According to r²SCAN, Ni4Cu2Be3Si3 [P6_3/mmc] has a formation energy of -0.28 eV atom⁻¹.
According to r²SCAN, Cd3Zn7Al4Se15 [P1] has a formation energy of -0.86 eV atom⁻¹.
According to r2SCAN+rVV10, Sm6Ge3Se14 [P3] has a formation energy of -1.55 eV atom⁻¹.
According to r²SCAN, SrCu2SiS4 [P3121] has a formation energy of -1.08 eV atom⁻¹.
At the r2SCAN+rVV10 level, CsAl3Sb2Te2 [P4_2/mmc] shows a formation energy of -0.58 eV atom⁻¹.
At the r²SCAN level, Sr2Ge4TeO12 [P4/nbm] shows a formation energy of -1.96 eV atom⁻¹.
According to r2SCAN+rVV10, ThMn2 [P6/mmm] has a formation energy of 0.11 eV atom⁻¹.
According to HSEsol, Li6TlSn8Br24 [C2] has a formation energy of -1.03 eV atom⁻¹.
At the r²SCAN level, LaPt3Au2 [R3m] shows a formation energy of -0.74 eV atom⁻¹.
According to r²SCAN, Ca16La7ZnSb8O48 [P1] has a formation energy of -2.76 eV atom⁻¹.
According to r2SCAN+D4, GeTe2 [P2_1/c] has a formation energy of -0.03 eV atom⁻¹.
At the r2SCAN+rVV10 level, Ba5Hg3O [P4/nmm] shows a formation energy of -1.01 eV atom⁻¹.
According to r²SCAN, Pd4Cu5Zn [R3m] has a formation energy of -0.21 eV atom⁻¹.
At the r²SCAN level, NaTaWSi4As2P6 [Pmma] shows a formation energy of -0.37 eV atom⁻¹.
According to r2SCAN+rVV10, MgCd3TeS3 [P3m1] has a formation energy of -0.89 eV atom⁻¹.
At the r2SCAN+rVV10 level, Rb3Al2AsSe3 [Pnma] shows a formation energy of -1.19 eV atom⁻¹.
According to GGA-PBEsol, Tl2TiF6 [P-3m1] has a formation energy of -2.74 eV atom⁻¹.
According to r2SCANh, Ba3PdHf2O9 [P-3m1] has a formation energy of -2.98 eV atom⁻¹.
At the r²SCAN level, TiNi6Pt4ZnAl8 [P-6m2] shows a formation energy of -0.72 eV atom⁻¹.
According to r²SCAN, TaO2F [P3_121] has a formation energy of -3.28 eV atom⁻¹.
At the r²SCAN level, SnAs2O7 [C2] shows a formation energy of -1.44 eV atom⁻¹.
According to r²SCAN, NiPd2 [C222_1] has a formation energy of 0.03 eV atom⁻¹.
At the r2SCAN+rVV10 level, CsLiBeGeP4 [I-4] shows a formation energy of -0.44 eV atom⁻¹.
According to r²SCAN, Ca2Mg12Mn4Rh9Pd8 [P-3m1] has a formation energy of -0.57 eV atom⁻¹.